Computed values

At the HSE06 on r²SCAN geometries level, the coherent twin boundary on (111) in SiC in F-43m (a rotation twin, under 2% tensile biaxial strain in the plane, repeated every 35 Å) (remark: not checked against measurements; a shift away from the gap comes only from the repetition; not converged with the faults' spacing) shows a calculated narrowing of the energy gap Eg of -0.061 eV, a valence band edge shift with respect to the perfect crystal of 0.003 eV and a conduction band offset relative to the perfect crystal (positive upward) of 0.063 eV.
According to TASK on r²SCAN geometries, the (101̄0) Holt-type IDB in InP in No. 186 (with a lateral rigid-body shift off the ideal structure, periodically repeated every 29 Å) (remark: not checked against measurements) has a calculated narrowing of the energy gap Eg of 0.485 eV, a valence band edge shift with respect to the perfect crystal of 0.356 eV and a conduction band offset relative to the perfect crystal (positive upward) of -0.129 eV.